## ZnMgCa2N (No. 123)
hybrid DFT (HSE06) results
calculated bandgap energy: 0.0 eV

## ZnZrHfMg(110) surface (No. 99), slab thickness = 10.9 Å
HISS+SOC results
calculated bandgap energy: 0.0 eV

## Al3Cu2Sr (No. 191)
DFT-LDA results
calculated bandgap energy: 0.0 eV

## InIr2Ca2, (100) surface slab, thickness t ≈ 10 Å (ordered-cell indices), Ba substitution at the outermost Ca sites
DFT (r2SCAN) results
calculated bandgap energy: 0.0 eV